First-principles data

HSE06 run on GeN2OSi (space group P1), under biaxial strain of -0.75% in the (001) plane finished: lattice parameter a = 5.246 Å, lattice constant b = 5.420 Å, unit-cell parameter c = 5.676 Å, D_calc = 3.972 g/cm^3, mean nearest-neighbor separation = 1.698 Å, distance from silicon to the closest atom in its first coordination shell = 1.631 Å
HSE06 run on Au3Pt (space group Pm-3m), using the PtPd3 cell parameters finished: DOS within ~0.2 eV of E_F = 0.284 states/eV per atom, ⟨v_F⟩ = 10.73 10⁵ m/s
PBEsol run on Au3Nb (space group P63/mmc) finished: C33 = 342.5 GPa, C44 = 65.89 GPa, Poisson's ratio (Voigt–Reuss–Hill average) = 0.374, polycrystalline longitudinal sound velocity = 3.929 km/s, speed of sound (shear waves, polycrystal) = 1.762 km/s, Debye temperature from elastic constants = 229.4 K
vdW-DF3-opt1 run on Ca6Se8Zr (space group Fm-3m) finished: calculated band gap = 1.5 eV
LDA run on HfSnTe4 (space group I-4) finished: calculated band gap = 0.2 eV
PET-OMat-S (machine-learned potential) run on Au2B (space group P63/mmc) finished: mean atomic volume = 15 A^3/atom
PBEsol run on CdCu2GeS2Se2 (space group Fmm2) finished: mean atomic volume = 21 A^3/atom
rev-vdW-DF2 run on BaLi2SiTe3Se (space group Cm) finished: effective mass of electrons = 0.32 m₀
mBEEF run on CoMn4Ni3 (space group Im-3m) (remark: doubtful: it includes the strain energy of another functional's geometry) finished: mixing enthalpy with respect to Pm-3m NiMn and Pm-3m CoMn = -40.50 meV/atom
SevenNet-l3i5 (machine-learned potential) run on Hf2O7Sc2 (space group C2/m) (remark: without LO-TO splitting) finished: ω_max(Γ) = 910 cm-1
PBEsol run on CoSi2Y (space group Cmcm) finished: D_calc = 5.404 g/cm^3, mean nearest-neighbor separation = 2.440 Å, lattice parameter a = 3.879 Å, lattice constant b = 16.63 Å, unit-cell parameter c = 3.886 Å, mean Y-site bond distance (CN = 15) = 3.069 Å
r2SCAN run on Cs2SrGe2Se2S2 (space group C2/m) finished: ΔE_f = -1.2 eV per atom
r2SCAN+rVV10 run on W3Te5Se (space group Cm) (remark: doubtful) finished: effective mass of electrons = 0.62 m₀
PET-OMat-S (machine-learned potential) run on Al2In2N7Sc3 (space group R-3m) finished: ΔE_f = -1.0 eV per atom
LDA run on Cd6Zn2SSe7 (space group P3m1) finished: effective mass of electrons = 0.06 m₀
PBEsol run on Ba4CuPt2Sb4Zn (space group Imm2), uniaxial strain ∥ [001]: -1% finished: mean atomic volume = 29 A^3/atom
HSE06+BSE run on lithium metathioborate (space group I-42d) finished: index of refraction at 589 nm (excitons included) = 2.477
PET-OMat-S (machine-learned potential) run on cobalt phosphosulfide (space group Pmn21), uniaxial strain ∥ [100]: +2% finished: lowest zone-center optical phonon frequency (negative if imaginary) = 186.8 cm-1
r2SCAN run on SrCaSSe (space group R3m) finished: lowest zone-center optical phonon frequency (negative if imaginary) = 120.4 cm-1, κ_l,avg (300 K) = 6.667 W/mK, in-plane (⊥ c) lattice thermal conductivity at room temperature = 6.880 W/mK, lattice thermal conductivity in the c direction at room temperature = 6.240 W/mK, lattice thermal conductivity (κ_xx + κ_yy + κ_zz)/3 at room temperature with one isotope per element = 6.857 W/mK
PBE0 run on Cu2HgSnTe4 (space group I-42m) finished: mean atomic volume = 30 A^3/atom
rev-vdW-DF2 run on As4MoTa2W (space group Amm2) (remark: doubtful: it includes the strain energy of another functional's geometry) finished: ΔE_f = -0.2 eV per atom
PBEsol run on AsCd2Ge2P3 (space group C2), uniaxial strain ∥ [100]: +2% finished: elastic strain energy = 2.150 meV/atom, uniaxial stress (tension positive) = 1.529 GPa
LDA run on F6MoSr (space group C2/m), under biaxial strain of +0.75% in the (100) plane finished: net magnetization = 0.2 μ_B/atom
r2SCAN run on Ni2Si2Y (space group I4/mmm) (remark: without LO-TO splitting) finished: ω_max(Γ) = 387 cm-1